| compound | symmetry | theory | result |
|---|---|---|---|
| Ni2IrSi | Fmmm | r2SCAN | magnetisation 0.22 T; spin polarisation at Fermi level -10 % |
| Ta4W3Pt | Pmmm | r2SCAN | electrons per atom (filled shells, Ta 5d) 3.9; band centre from the Fermi level (filled shells, Ta 5d) -2.65 eV; electrons per atom (filled shells, W 5d) 5.1; band centre from the Fermi level (filled shells, W 5d) -2.29 eV; electrons per atom (filled shells, Pt 5d) 8.7; band centre from the Fermi level (filled shells, Pt 5d) -4.67 eV |
| InNiSc3 | No. 194 | r2SCAN | quadrupole coupling size (Ni) 18.3 MHz; highest NQR line (Ni) 9.17 MHz; field gradient Vzz (In) -11.5 ×10²¹ V/m²; field gradient's asymmetry (In) 0.00; quadrupole coupling size (In) 216 MHz; highest NQR line (In) 35.9 MHz |
| Sc2TeSe | No. 187 | r2SCAN | electrons per atom (filled shells, Se 4p) 4.8; band centre from the Fermi level (filled shells, Se 4p) -5.05 eV |
| Y2CaTe3 | No. 164 | HSE06 | calculated band gap with spin-orbit coupling 0.00 eV |
| Ni2MgLa | No. 62 | r2SCAN | mean Bader basin volume (La) 23.1 Å³; mean Bader basin volume (Mg) 7.6 Å³; mean Bader basin volume (Ni) 23.6 Å³ |
| NpMnZn2O6 | No. 148 | r2SCAN+U | effective density of valence states at 300 K 6.3e+19 per cm³; distance to the next valence band of its spin 0.41 eV; distance to the valence top of the other spin 1.64 eV |
| PuNaRbCl6 | No. 163 | r2SCAN+rVV10 shifted to the HSE06 gap | refractive index at 589 nm (across c) 1.69; refractive index at 589 nm (along c) 1.67 |
| PtRh2Mo | No. 40 | r2SCAN | permittivity at 633 nm (ε1) 7.5; permittivity at 633 nm (ε2) 50 |
| Er2PmRb3S6 | No. 12 | r2SCAN+rVV10 | formation energy -2.17 eV/atom |
| Na2GdOsO6 | C2/m | r2SCAN | formation energy -2.01 eV/atom |
| Ba3Co2RuO9 | Cm | r2SCAN+U | elastic constant (C11) 202 GPa; elastic constant (C12) 71.9 GPa; elastic constant (C13) 58.7 GPa; elastic constant (C22) 199 GPa; elastic constant (C23) 58.1 GPa; elastic constant (C33) 250 GPa |
| Sc2LiNaF8 | No. 65 | r2SCAN shifted to the HSE06 gap | refractive index at long wavelengths 1.45; electronic permittivity 2.11; refractive index at 589 nm 1.46; birefringence at long wavelengths 0.075; birefringence at 589 nm 0.078; Abbe number 81 |
| CoNiGe | Pnma | r2SCAN | nearest neighbours (Co–Ge) 2.34 Å; nearest neighbours (Ni–Ge) 2.41 Å |
| Ga4IrFeY2 | No. 38 | r2SCAN | nearest neighbours (Ga–Ga) 2.54 Å; nearest neighbours (Fe–Ga) 2.58 Å; nearest neighbours (Ir–Ga) 2.59 Å; nearest neighbours (Y–Ir) 2.93 Å; nearest neighbours (Y–Fe) 2.95 Å |
| NiCo2Y2B6 | No. 65 | r2SCAN | magnetic moment 0.00 μB/atom |
| InFeZn3O6 | No. 160 | r2SCAN+U | distance to the next valence band of its spin 0.00 eV |
| Ta2Ba3S7 | No. 65 | r2SCAN+rVV10 | permittivity at 633 nm (ε1) 6.3; permittivity at 633 nm (ε2) 2.4 |
| CrCe2N3 | No. 71 | r2SCAN | elastic constant (C11) 261 GPa; elastic constant (C12) 80.2 GPa; elastic constant (C13) 111 GPa; elastic constant (C22) 382 GPa; elastic constant (C23) 123 GPa; elastic constant (C33) 383 GPa |
| C10H18CoN2O8 | No. 14 | HSE06 | calculated band gap 4.00 eV |
| TlPbLaBr6 | P-31c | HSE06 | calculated band gap 4.36 eV |
| Zn2Au | No. 139 | r2SCAN | reflectance (450 nm) 64 %; reflectance (550 nm) 63 %; reflectance (633 nm) 83 %; reflectance (650 nm) 84 % |
| Ge7Si9 | No. 6 | r2SCAN | formation energy 0.01 eV/atom |
| Ir5CrMg2B2 | No. 127 | r2SCAN | largest spin moment within a sphere 2.47 μB; best other order less best altermagnet -75 meV per magnetic atom |
| Rh3MgSc2 | No. 123 | r2SCAN | resistivity times mean free path along worst axis 17.2 ×10⁻¹⁶ Ω m² |
| Sn3Zn4MgBa2 | No. 115 | r2SCAN | resistivity times mean free path along worst axis 68.6 ×10⁻¹⁶ Ω m² |
| Pd5Mg3 | No. 55 | r2SCAN | mean interband ε2 from 800 to 2500 nm 36 |
| In3Pt2NiCe3 | No. 189 | r2SCAN | mean Bader basin volume (Ce) 20.7 Å³; mean Bader basin volume (Ni) 17.7 Å³; mean Bader basin volume (Pt) 27.2 Å³; mean Bader basin volume (In) 22.8 Å³ |
| PuLiKBr6 | No. 163 | r2SCAN+U | magnetisation 0.15 T |
| Pt3PdW2 | No. 25 | r2SCAN | wavelength (dip in reflectance) 560 nm; reflectance (dip in reflectance) 55 % |
| SnGeTe2 | No. 166 | r2SCAN+rVV10 | mean Bader charge (Sn) 0.68 e; mean Bader charge (Ge) 0.45 e; mean Bader charge (Te) -0.56 e |
| CuY4O7 | No. 12 | r2SCAN | electron effective mass 2.60 m_e |